Simulation summary

Calculations on a (0001)-oriented surface of ZrOs2 (#194) (top layer Os, then Zr and, on the other side, top layer Zr, then 3 Os) with r2SCAN meta-GGA yield a mean surface energy of 2.91 J/m² and a mean tensile surface stress averaged over directions of 2.4 N/m.